First-principles data

[DFT-HSE06] orthorhombic In5GaP6 in C222, no. 21, neutral P interstitial, 24-site supercell, all Δμ = 0 relative to the elemental phases (remark: doubtful: it includes the strain energy of another functional's geometry): formation energy = 3.7 eV
[DFT-r2SCAN] KRbU2O6 in Fm-3m, neutral Rb vacancy, 40-atom cell, from the pure elements: formation energy = 3.1 eV
[DFT-r2SCAN] monoclinic CoNi2Cu5 in Pm, no. 6, neutral Ni-on-Cu antisite (next to 11 Cu and 1 Ni), 32-site supercell, all Δμ = 0 relative to the elemental phases: formation energy = 0.1 eV
[DFT (LDA)] Fe5Ni6Si in C2/m, neutral Ni vacancy (next to 7 Fe, 4 Ni and 1 Si), 24-atom cell, from the pure elements (remark: doubtful: it includes the strain energy of another functional's geometry): formation energy = 2.2 eV